DFT results

Calculations on the reaction O-H* + MoO2Cl2 → O-MoO2Cl* + HCl at a full inhibitor layer of trimethoxy(phenyl)silane (bound by SiPh(OMe)3 + H* → SiC8H11O2* + CH4O; 2.1 per nm²), less one molecule per cell, on amorphous SiO2 with 4.1×10¹⁴ OH/cm² (in-plane cell area 1.45 nm²) with HSE06-D3(BJ)//r2SCAN+rVV10 (remark: not checked against measurements; one patch of a glass that a learned potential made; the reference layer relaxed to a lower form; the slab has a lower form) yield a saddle-point energy relative to the isolated reactants of -0.13 eV, an energy barrier with respect to the adsorbed state of 0.97 eV, an energy of the adsorbed products relative to the separated reactants of -0.45 eV and a ΔEr for non-interacting reactants going to non-interacting products of -0.10 eV. Calculations on the reaction N-H* + MoO2Cl2 → N-MoO2Cl* + HCl at a full inhibitor layer of CF3C2H4SH (bound by CF3C2H4SH + NH2* → C3H4SF3* + NH3; 3.4 per nm²) on amorphous Si3N4 with 4.3 NH2 and 4.3 NH per nm² (1.16 nm² cell) with optB88-vdW//r2SCAN+rVV10 (remark: not checked against measurements; an unconfirmed saddle; its edge-sharing tetrahedra may be unusually reactive; one patch of a glass that a learned potential made; the slab has a lower form) yield a saddle-point energy relative to the isolated reactants of 0.87 eV and an energy barrier with respect to the adsorbed state of 1.52 eV. With r2SCAN+rVV10, we obtain for the reaction [C6H15O3Si]* + Hf(OtBu)4 → OtBu* + [C6H15O3Si]Hf(OtBu)3* (Hf(OtBu)4 = tetrakis(tert-butoxo)hafnium) at a full inhibitor layer of trimethoxy(propyl)silane (bound by Si(nPr)(OMe)3 → SiC6H15O3* + ½ H2; 1.9 per nm²) on bare Ru(0001) surface (in-plane cell area 1.57 nm²) (remark: not checked against measurements; a structure isn't fully relaxed; from a constrained structure, not a true saddle) a saddle-point energy relative to the isolated reactants of 2.19 eV and an energy barrier with respect to the adsorbed state of 3.20 eV. With optB88-vdW//r2SCAN+rVV10, we obtain for the reaction [C2H3O2]* + MoCl5 → Cl* + [C2H3O2]MoCl4* at a full inhibitor layer of acetic acid (bound by AcOH → C2H3O2* + ½ H2; 7.4 per nm²) on bare W(110) surface (in-plane cell area 1.48 nm²) (remark: not checked against measurements) a saddle-point energy relative to the isolated reactants of 1.27 eV and an energy of the adsorbed products relative to the separated reactants of -0.52 eV.